Q: What does HSE06 hybrid DFT give for Sc2TeS (R3m, No. 160)?
A: The computed band gap is 0.00 eV.

Task: estimate the r2SCAN meta-GGA result for the (1 -1 1) face of Ca32Ti7SnN32 (P1, No. 1) (remark: may be polar).
Answer: specific surface energy 1.25 J/m2

Q: What does r2SCAN+rVV10 give for the (101) surface of SiC6P2H18Cl4 (P21/c)?
A: The specific surface energy is 0.14 J/m2.

Q: What does r2SCAN+rVV10 give for the (2 0 1) face of YPt2Ge (Pnma, No. 62)?
A: The specific surface energy is 1.53 J/m2.

Task: estimate the r2SCAN meta-GGA result for Zr2Ni3 (Cmcm, No. 63).
Answer: largest atom-resolved magnetic moment 0.38 Bohr magnetons, magnetisation μ0M 0.00 T, modulus of the electron spin polarization P(EF) 0.00 % and energy change from FM to the most stable non-FM ordering -4 meV per magnetic atom

Task: estimate the r2SCAN meta-GGA result for Mg7NbBe8Si16P32 (I-4, No. 82).
Answer: B0 88 GPa

Task: estimate the r2SCAN meta-GGA result for ScRuZn2 (I4/mmm, No. 139).
Answer: ΔHf -0.44 eV/atom

Q: What does r2SCAN meta-GGA give for Hg6Tl2Te (C2/c, No. 15)?
A: The D_calc is 10.47 g/cc and the cohesive energy is 1.11 eV/atom.